Calculated properties

DFT-HSE06 run on HfTiO4, (001) film, about 7 Å thick (on the ordered crystal's own axes) finished: CBM depth below vacuum = 3.53 eV
SevenNet-0+D3(BJ) (machine-learned potential) run on In3Al6CN8 (P1), middle pair finished: defect–defect interaction energy (negative if attractive) = -0.149 eV